DFT results

monoclinic TaVSb4 in Cm / DFT-r2SCAN / C44 99.9 GPa / C55 71.9 GPa / C66 65.8 GPa / C15 6.8 GPa / C25 13.5 GPa / C35 -11.7 GPa